Calculated properties

Task: estimate the transition-state theory with Eckart tunneling on CCSD(T)//ωB97X-D3(BJ) result for the gas-phase protolysis Al(CH3)2I + HI → Al(CH3)I2 + CH4 (remark: the same calculation in ωB97M-V missed its lab check on rates; its basis overbinds saddles with such heavy atoms, so the barrier is probably too low).
Answer: log10 of the rate constant in cm³ molecule⁻¹ s⁻¹ (100 °C, high-pressure limit) -16.1, log10 of the rate constant in cm³ molecule⁻¹ s⁻¹ (200 °C, high-pressure limit) -15.5, log10 of the rate constant in cm³ molecule⁻¹ s⁻¹ (300 °C, high-pressure limit) -15.1 and log10 of the rate constant in cm³ molecule⁻¹ s⁻¹ (400 °C, high-pressure limit) -14.7

Q: What does DFT (r2SCAN) give for the Ca_Y-Ca_Y complex in cubic Y2O3 (in its lowest form at each charge) (remark: the pair may not be bound; not checked against measurements)?
A: The transition level above valence band (0/-2) is 0.28 eV, the pressure coefficient of the transition level's height above the valence band (0/-2) is -1 meV/GPa and the pressure coefficient of the transition level's depth below the conduction band (0/-2) is 29 meV/GPa.